{"compound": "Ge(100)-(2×1) with coadsorbed SH and H (one pair per dimer, all SH along one edge of the dimer row)", "system": "band of the Ge-S stretch of SH bonded to Ge (4 modes per cell), 1.3 nm² cell", "method": "r2SCAN+rVV10", "ω_harm (intensity-weighted mean) [cm-1]": 382, "harmonic frequency with H replaced by D [cm-1]": 373}
{"compound": "hydroxylated m-HfO₂(1̄11) (2.3 terminal OH and 2.3 μ-OH per nm²)", "system": "band of the bend of OH bonded to two Hf (the 3rd highest in wavenumber of 3 such; one mode per cell) at the reacting site before the step O-H* + HfCp2Cl2 → O-Hf(C5H5)2Cl* + HCl, 1.3 nm² cell", "method": "r2SCAN+rVV10", "remark": "such values missed their lab check in r2SCAN+rVV10; other bonds also changed, which the equation doesn't show; less sure, as it couples to atoms that were held", "ν̃_harm [cm-1]": 554, "harmonic frequency with H replaced by D [cm-1]": 426}
{"compound": "(101) surface of α-cristobalite SiO₂ with 4.9 Q³ silanols/nm²", "system": "band of the rock of CH3 bonded to N (mixed with the rock of CH3 bonded to C; the higher in wavenumber of 2 such; one mode per cell) at the reacting site before the step O-Hf(NEtMe)(OH)2* + H2O → O-Hf(OH)3* + HNEtMe (earlier: Hf(NEtMe)4 binds at O-H and loses NEtMe as HNEtMe, then H2O replaces the grafted group's NEtMe with OH, releasing HNEtMe (twice)), 1.6 nm² cell", "method": "PBEsol", "remark": "such values missed their lab check in r2SCAN+rVV10", "ν̃_harm [cm-1]": 1199}
{"compound": "aluminum nitride", "system": "boron on the aluminum site next to a nitrogen vacancy, charge +1, Cs symmetry, local vibrational mode: the highest of 2", "method": "HSE06 at r2SCAN's lattice", "remark": "may lie within the host's longitudinal optical band", "ν_harm [cm-1]": 978}
{"compound": "β-Si3N4(0001) with 6.0 NH2 and 6.0 NH per nm²", "system": "band of the antisymmetric Si-N stretch of N bonded to Hf and two Si (one mode per cell) at the reacting site after the step N-H* + HfI4 → N-HfI3* + HI, 1.5 nm² cell", "method": "rev-vdW-DF2", "remark": "such values missed their lab check in r2SCAN+rVV10; the product may have lower forms", "ν̃_harm [cm-1]": 1019}
{"compound": "adsorbate-free Mo(110)", "system": "band of the symmetric Si-F stretch of F bonded to Mo and Si (one mode per cell) at the reacting site before the step F* + SiF3* → SiF4 (earlier: SiF4 dissociates at its bond to F), 1.1 nm² cell", "method": "r2SCAN+rVV10", "remark": "such values missed their lab check in r2SCAN+rVV10", "ν̃_harm [cm-1]": 678}
{"compound": "gallium nitride", "system": "boron on the gallium site next to tin on the gallium site, charge +1, C1 symmetry, local vibrational mode: the highest of 7", "method": "HSE06 at r2SCAN's lattice", "remark": "may lie within the host's longitudinal optical band", "ν_harm [cm-1]": 794}
{"compound": "adsorbate-free Ru(0001)", "system": "band of the O-C stretch of CH bonded to two C and O (mixed with the C-C stretch of CH3 bonded to C; rock of CH3 bonded to C; one mode per cell) at the reacting site after the step AlMe2(OiPr) → AlMe(OiPr)* + Me*, 1.0 nm² cell", "method": "r2SCAN+rVV10", "remark": "such values missed their lab check in r2SCAN+rVV10; the product may have lower forms", "ν̃_harm [cm-1]": 953, "harmonic frequency with H replaced by D [cm-1]": 824}
{"compound": "Si(100)-(2×1), with one OH and one H on each dimer, and every OH on the same side of the row", "system": "band of the bend of SiH bonded to three Si (2 modes per cell) at the reacting site before the step O-H* + O-HfCl3* → (O)2HfCl2* + HCl (earlier: HfCl4 binds at O-H and loses Cl as HCl), 1.2 nm² cell", "method": "r2SCAN+rVV10", "ω_harm (intensity-weighted mean) [cm-1]": 612, "harmonic frequency with H replaced by D [cm-1]": 456}
{"compound": "2H-MoS2", "space_group": "P63/mmc", "system": "O on S's site next to Ti on Mo's site, 2H polytype, at the measured lattice, charge -1, Cs symmetry, local vibrational mode: the 3rd highest of 3, mostly of atoms other than the defect's O, in a phonon gap", "method": "r2SCAN", "remark": "its lab check passed, but had no case like this", "ν_harm [cm-1]": 267}
{"compound": "A-type lanthana", "system": "nitrogen on the oxygen site, charge +4, at a 4-fold site of O, C1 but nearly Cs symmetry, local vibrational mode: the 3rd highest of 3, mostly of atoms other than the defect's N", "method": "RPBE at r2SCAN's lattice", "remark": "its lab check passed, but had no case like this", "ν_harm [cm-1]": 629}
{"compound": "4H-silicon carbide", "space_group": "P6₃mc", "system": "magnesium on the silicon site next to vanadium on the silicon site, 4H polytype, charge -2, C1 symmetry, local vibrational mode: the highest of 4, mostly of atoms other than the defect's Mg, in a phonon gap", "method": "r2SCAN", "remark": "its lab check passed, but had no case like this", "ν_harm [cm-1]": 707, "ω_harm (²⁶Mg substituted for ²⁴Mg at the defect Mg) [cm-1]": 706}
{"compound": "m-zirconium dioxide", "system": "carbon on the oxygen site next to yttrium on the zirconium site, charge +3, at a 3-fold site of O, C1 symmetry, local vibrational mode: the 3rd highest of 3", "method": "HSE06 at r2SCAN's lattice", "remark": "its lab check passed, but had no case like this", "ν_harm [cm-1]": 869}
{"compound": "InGaZnO₄ (amorphous, surface OH: 6.9 nm⁻²)", "system": "band of the W-O stretch of O bonded to Ga and W (mixed with the Ga-O stretch of O bonded to Ga and W; one mode per cell) at the reacting site after the step O-H* + WF6 → O-WF5* + HF, 1.2 nm² cell", "method": "PBEsol", "remark": "such values missed their lab check in r2SCAN+rVV10; one small patch, and a learned potential made the glass; the product may have lower forms", "ν̃_harm [cm-1]": 851}
{"compound": "adsorbate-free Ir(111)", "system": "band of the skeletal bend at N bonded to two C and two Ir (mixed with the rock of CH3 bonded to N; the highest in wavenumber of 3 such; one mode per cell) at the reacting site after the step Hf(NMe2)4 → Hf(NMe2)3* + NMe2*, 1.0 nm² cell", "method": "rev-vdW-DF2", "remark": "such values missed their lab check in r2SCAN+rVV10; the product may have lower forms", "ν̃_harm [cm-1]": 518}
{"compound": "zinc-blende InP", "space_group": "F-43m", "system": "Mg on In's site next to P on In's site, charge -1, C1 symmetry, local vibrational mode: the 8th highest of 14 found about its light atoms, mostly of atoms other than the defect's P and Mg, in a phonon gap", "method": "r2SCAN", "remark": "its lab check passed, but had no case like this; further local modes may be missing", "ν_harm [cm-1]": 269}